Calculated properties

Formula	Symmetry	Method	Result
Cr-Mn-Fe-Ga compound CrMnFeGa	I-4m2	r2SCAN	Cr 3d PDOS at EF (states/eV/Cr atom) 0.68; Mn 3d PDOS at EF (states/eV/Mn atom) 0.69; Fe 3d PDOS at EF (states/eV/Fe atom) 1.09; Ga 4s PDOS at EF (states/eV/Ga atom) 0.055; Ga 4p PDOS at EF (states/eV/Ga atom) 0.36
Pd4Pt5	Immm	r2SCAN	Pd 4d PDOS at EF (states/eV/Pd atom) 1.79; Pt 5d PDOS at EF (states/eV/Pt atom) 1.77
Zn-Al compound Zn5Al4	I4/mmm	r2SCAN	Zn 3d PDOS at EF (states/eV/Zn atom) 0.011; Al 3p PDOS at EF (states/eV/Al atom) 0.28
Ba-Al-Sn compound Ba8AlSn2	C2/m	r2SCAN	Ba 5d PDOS at EF (states/eV/Ba atom) 0.30; Al 3p PDOS at EF (states/eV/Al atom) 0.19; Sn 5s PDOS at EF (states/eV/Sn atom) 0.014; Sn 5p PDOS at EF (states/eV/Sn atom) 0.057
Ag-Ga-Al compound AgGa14Al	P4/mmm	r2SCAN	Ag 4d PDOS at EF (states/eV/Ag atom) 0.062; Ga 4s PDOS at EF (states/eV/Ga atom) 0.11; Ga 4p PDOS at EF (states/eV/Ga atom) 0.22; Al 3p PDOS at EF (states/eV/Al atom) 0.21
FeNiRhCu	F-43m	r2SCAN	Fe 3d PDOS at EF (states/eV/Fe atom) 0.21; Ni 3d PDOS at EF (states/eV/Ni atom) 0.35; Rh 4d PDOS at EF (states/eV/Rh atom) 0.34; Cu 3d PDOS at EF (states/eV/Cu atom) 0.17
Rh-Pd-Pt compound RhPd2Pt8	C2/m	r2SCAN	Rh 4d PDOS at EF (states/eV/Rh atom) 1.77; Pd 4d PDOS at EF (states/eV/Pd atom) 1.19; Pt 5d PDOS at EF (states/eV/Pt atom) 1.29
Co4AsP3	Pm	r2SCAN	Co 3d PDOS at EF (states/eV/Co atom) 0.39; As 4s PDOS at EF (states/eV/As atom) 0.036; As 4p PDOS at EF (states/eV/As atom) 0.16; P 3p PDOS at EF (states/eV/P atom) 0.16
antiperovskite Ho3InN	-	r2SCAN	Ho 5d PDOS at EF (states/eV/Ho atom) 0.57; In 5s PDOS at EF (states/eV/In atom) 0.001; In 5p PDOS at EF (states/eV/In atom) 0.011; N 2p PDOS at EF (states/eV/N atom) 0.032
Hf3Ir5B2	P4/mbm	r2SCAN	Hf 5d PDOS at EF (states/eV/Hf atom) 0.23; Ir 5d PDOS at EF (states/eV/Ir atom) 0.21; B 2p PDOS at EF (states/eV/B atom) 0.14
Ag-Zn-Al compound Ag2Zn2Al	C2/c	r2SCAN	Ag 4d PDOS at EF (states/eV/Ag atom) 0.041; Zn 3d PDOS at EF (states/eV/Zn atom) 0.006; Al 3p PDOS at EF (states/eV/Al atom) 0.37
La-Pd-Pt-In compound LaPdPtIn	P-6m2	r2SCAN	La 5d PDOS at EF (states/eV/La atom) 0.52; La 4f PDOS at EF (states/eV/La atom) 0.071; Pd 4d PDOS at EF (states/eV/Pd atom) 0.14; Pt 5d PDOS at EF (states/eV/Pt atom) 0.16; In 5s PDOS at EF (states/eV/In atom) 0.047; In 5p PDOS at EF (states/eV/In atom) 0.59
Ti-Rh-Ga compound TiRhGa3	Pm-3m	r2SCAN	Ti 3d PDOS at EF (states/eV/Ti atom) 1.54; Rh 4d PDOS at EF (states/eV/Rh atom) 0.45; Ga 4s PDOS at EF (states/eV/Ga atom) 0.053; Ga 4p PDOS at EF (states/eV/Ga atom) 0.18
Mg-Ti-Rh compound Mg5TiRh6	Cmmm	r2SCAN	Ti 3d PDOS at EF (states/eV/Ti atom) 0.41; Rh 4d PDOS at EF (states/eV/Rh atom) 0.44
silver selenide (AgSe4)	P21/c	r2SCAN+rVV10	Ag 4d PDOS at EF (states/eV/Ag atom) 0.076; Se 4p PDOS at EF (states/eV/Se atom) 0.25
magnesium zinc ruthenium oxide (Mg2ZnRuO6)	R3	r2SCAN	Zn 3d PDOS at EF (states/eV/Zn atom) 0.072; Ru 4d PDOS at EF (states/eV/Ru atom) 1.02; O 2p PDOS at EF (states/eV/O atom) 0.30